Computed values

formula & space group & theory & stiffness matrix element C$_{11}$ [GPa] & stiffness matrix element C$_{12}$ [GPa] & stiffness matrix element C$_{13}$ [GPa] & stiffness matrix element C$_{22}$ [GPa] & stiffness matrix element C$_{23}$ [GPa] & stiffness matrix element C$_{33}$ [GPa] \\
\hline
NbYSr$_{2}$O$_{6}$ & C2/m & r2SCAN meta-GGA & 263 & 71.4 & 108 & 248 & 108 & 255 \\